DFT results

Crystal & Symmetry & System & Functional & Remark & Result \\
\hline
InP4N7 & Pmn21 & (100) surface, ending in InN over P & r²SCAN & - & workfunction 4.65 eV \\
B1 calcium selenide & - & La$_{Ca}$ & HSE06 & - & (+1/0) level relative to the valence band maximum 2.92 eV; (+1/0) level's depth below the conduction band minimum 0.05 eV \\
Ge$_{3}$O$_{4}$ & #135 & V$_{O}$, 8g site at (0.33, 0.83, 0.25) & DD-RSH-CAM & further charges may be stable & (-1/-2) level relative to the valence band maximum 2.68 eV; (-1/-2) level's depth below the conduction band minimum 1.19 eV \\
Nb4Fe2N & Fd-3m & (100) surface, ending in Nb over 2 Fe & r²SCAN & - & workfunction 3.90 eV \\
SrNi$_{2}$Sn$_{2}$ intermetallic & #129 & (001)-oriented surface, terminated by a half-occupied layer of Sr, with Ni beneath & r²SCAN & - & workfunction 2.00 eV \\
CrSnO4 & P21/c & - & r²SCAN & - & net spin moment 0.33 μB per atom \\
iridium trifluoride & #167 & vanadium substituting for Ir & r2SCAN with HSE06 band edges & further charges may be stable & number of singly occupied orbitals in the 0 charge state 2; number of singly occupied orbitals in the -1 charge state 3 \\
iron cobalt germanide (Fe$_{2}$Co$_{3}$Ge) & #164 & (01$\bar{1}$2)-oriented surface, Fe$_{2}$Co$_{3}$Ge-terminated, with Fe$_{2}$Co$_{3}$Ge beneath & r²SCAN & - & outward shift δz of outer Fe atoms with respect to mid-slab -0.04 Å; outward shift δz of outer Co atoms with respect to mid-slab -0.10 Å; outward shift δz of outer Ge atoms with respect to mid-slab 0.11 Å \\
HgBeS2 & Pna21 & interstitial Be & HSE06 & further charges may be stable & (+2/0) level relative to the valence band maximum 1.99 eV; (+2/0) level's depth below the conduction band minimum 0.59 eV \\
copper molybdenum selenide (Cu$_{2}$MoSe$_{4}$) & #111 & V$_{Se}$, at the chemical potential limit most favorable to the defect & r2SCAN+rVV10 with HSE06 band edges & - & E$_{form}$ (E$_{F}$ at midgap) 2.77 eV \\
CaAlO(BO$_{3}$) & #37 & (110)-oriented surface, Ca-terminated, with O and B beneath & r²SCAN & - & specific surface energy 0.74 J m-2 \\
magnesium beryllium telluride (MgBe$_{2}$Te$_{3}$) & #9 & V$_{Te}$, 4a (0.36, 0.23, 0.63) & HSE06 & further charges may be stable & (+2/0) level relative to the valence band maximum 1.40 eV; (+2/0) level's depth below the conduction band minimum 1.36 eV; (0/-2) level relative to the valence band maximum 2.43 eV; (0/-2) level's depth below the conduction band minimum 0.33 eV \\
CuC5N2H5I & P-1 & (110) surface, ending in I over H, from the bulk band edges & r2SCAN+rVV10 & - & IP 5.02 eV \\
(100) SrGe$_{2}$O$_{5}$ surface & #15 & O-terminated, with O and SrGe$_{2}$O beneath, from the bulk band edges & HSE06 & - & IP 7.75 eV \\
Ca$_{2}$Sb$_{2}$S$_{5}$ & #14 & S$_{Sb}$, site multiplicity 4, Wyckoff letter e, coordinates 0.38 0.66 0.95 & r2SCAN+rVV10 with HSE06 band edges & - & number of singly occupied orbitals in the +1 charge state 0.00; number of singly occupied orbitals in the 0 charge state 1; number of singly occupied orbitals in the -1 charge state 0.00 \\
alpha-alumina & - & H$_{i}$–La$_{Al}$ complex & HSE06 & - & association energy (positive = bound) for La$_{Al}^{•}$ + H$_{i}^{•}$ ⇌ (La$_{Al}$–H$_{i}$)$^{••}$ 0.11 eV; association energy (positive = bound) for La$_{Al}^{×}$ + H$_{i}^{•}$ ⇌ (La$_{Al}$–H$_{i}$)$^{•}$ 0.46 eV; association energy (positive = bound) for La$_{Al}^{×}$ + H$_{i}$′ ⇌ (La$_{Al}$–H$_{i}$)′ 0.15 eV \\
GdAlO3 perovskite & Pnma & (010) surface, ending in half a plane of GdO over O & r²SCAN & - & position of filled surface states above the valence band edge 0.41 eV; depth of empty surface states below the conduction band minimum 1.21 eV; tensile surface stress τ averaged over in-plane directions 0.0 N/m \\
(110) ordered GeTe$_{0.5}$Se$_{0.5}$ surface & #26 & Ge$_{2}$TeSe-terminated, with Ge$_{2}$TeSe beneath & r2SCAN+rVV10 & - & outward shift δz of outer Se atoms with respect to mid-slab -0.27 Å; outward shift δz of outer Te atoms with respect to mid-slab -0.02 Å \\
calcium tin phosphide (CaSn$_{2}$P$_{2}$) & #166 & - & r2SCAN+rVV10 & - & N(E$_{F}$) with SOC 0.08 per eV per atom \\
ytterbium germanide (Yb$_{2}$Ge) & #62 & (210)-oriented surface, Ge-terminated, with Yb beneath & r²SCAN & - & specific surface energy 0.91 J m-2 \\
palladium mercury selenide (Pd$_{5}$HgSe) & #123 & (100)-oriented surface, terminated by a half-occupied layer of Pd$_{2}$Hg, with Pd$_{3}$Se beneath & r²SCAN & - & tensile surface stress τ averaged over in-plane directions 1.1 N/m \\
C$_{8}$H$_{6}$Br$_{2}$Cu$_{2}$N$_{4}$ & #14 & - & r2SCAN+rVV10 & - & rigid-layer exfoliation energy 37.1 meV/Å²; bulk interlayer spacing 5.86 Å; min. interlayer contact length 2.73 Å \\
CaGa2Se4 & I422 & Mg on Ga's site & r2SCAN+rVV10 with HSE06 band edges & further charges may be stable & spectral width of the emission at room temperature (e⁻ capture, initial q = 0) 0.39 eV \\
olivine-type Mg$_{2}$SnS$_{4}$ & - & V$_{Mg}$, growth environment most conducive to this defect, lattice site 4c (0.23, 0.25, 0.5) & r2SCAN with HSE06 band edges & further charges may be stable & energy of formation for net charge +4 with the electron chemical potential at the VBM 0.01 eV; energy of formation for net charge +3 with the electron chemical potential at the VBM 0.29 eV; energy of formation for net charge +2 with the electron chemical potential at the VBM 0.53 eV; energy of formation for net charge 0 with the electron chemical potential at the VBM 2.19 eV; energy of formation for net charge -2 with the electron chemical potential at the VBM 4.85 eV \\